[HSE] NbMoSe4, sheet: electron work function = 5.7 eV
[r²SCAN+SOC] trigonal Zr-Pt-Au-Al compound Zr3Pt2AuAl3 (P31m), neutral gold-on-zirconium antisite, pure-element reservoirs, 54-atom supercell (remark: doubtful: it includes the strain energy of another functional's geometry): defect formation energy = 1.8 eV
[GGA-PBEsol] ZnGa3Al12 (P4/mmm), In substituting for Al (site 3 of 5), 1 in 24: electronic density of states near the Fermi level (within about 0.4 eV) = 0.371 states/eV per atom
[LDA] tetragonal IrPdNi4Ge4Si2 (I4mm): electronic density of states near the Fermi level (within about 0.4 eV) = 0.480 states/eV per atom, energy relative to the composition-weighted average of PdNi2Ge2Si and IrNi2Ge2Si in their P4mm forms = -3.698 meV atom⁻¹
[r²SCAN] Ta2Sn4Pt2PSe15 (P3m1), far pair (remark: doubtful: it includes the strain energy of another functional's geometry): pair interaction energy E_int (negative values indicate attraction) = 0.360 eV
[GGA-PBEsol] rhombohedral CuCo3Ni2S8 (copper cobalt nickel sulfide) (R3m), manganese dopant on a nickel site (4-fold site), 1/4 substitution: substitutional energy = 0.2 eV
[MS-PBEl] Cd4SnSe5 (C2/m): electronic density of states near the Fermi level (within about 0.4 eV) = 0.107 states/eV per atom
[HISS] cubic Ta-Mn-Co compound TaMnCo2(110) slab (Fm-3m), slab thickness = 4.2 Å: computed band gap = 0.0 eV